DFT results

LAK on r2SCAN geometries predicts that an O atom (bonded to 1 Ga and 2 Zn; 2.77 Å from the defect) at an O vacancy holding two H (charge 0; as two H on metals; the missing O was bonded to 3 In and 1 Zn; nearest metals Zn at 1.9 Å, In at 2.2 Å, In at 2.2 Å, In at 2.3 Å and Ga at 3.1 Å) in a-InGaZnO4 obtained at a quenching rate of 3 K ps⁻¹ (remark: such values missed their lab check; a learned potential made the glass) has an oxygen-17 quadrupolar coupling C_Q of 4.45 MHz.